Calculated properties

* Sc2AlGaO6 (R3): GGA-PBE directional harmonic mean hole mass ⟨1/m_h*⟩⁻¹ 1.820 m₀, ΔH_mix relative to ScAlO3 (R-3) and ScGaO3 (R-3) 1.483 meV per atom